AgMg2AlSe4 (I-42m), Al vacancy by r²SCAN+rVV10 with HSE06 band edges (remark: further charges may be stable) → unpaired electrons (charge +2) 1, unpaired electrons (charge +1) 0.00, unpaired electrons (charge 0) 1, unpaired electrons (charge -1) 2, unpaired electrons (charge -2) 1, unpaired electrons (charge -3) 0.00
Cs2KVF6 (R-3m), (11-20) surface, ending in 2 F over Cs2KVF2 by r²SCAN+U → surface energy 0.39 J/m²